DFT results

crystal	space group	case	theory	calculated band gap [eV]
monoclinic Co1 Fe1 Sb4(110) surface	P2/m	d_slab = 8.4 Å	HSEsol	0.00